{"compound": "a regular Si-Si bond with added F near the interface of nitrided SiO2 on Si(001)", "system": "1.2 Å into the Si from interface 1", "method": "hybrid DFT (HSE06)", "remark": "one site in one model; not checked against measurements", "F binding energy for a Fermi level at the top of the Si valence band, measured from interstitial F lying 8.7 Å into the Si (positive means bound) [eV]": 1.54, "F binding energy referenced to an interstitial site 8.7 Å inside the Si (Fermi level at the center of the Si bandgap, positive if favorable) [eV]": 1.54, "binding energy relative to interstitial F at a depth of 8.7 Å in the Si (positive if bound) with the Fermi level at the Si conduction band minimum [eV]": 1.46}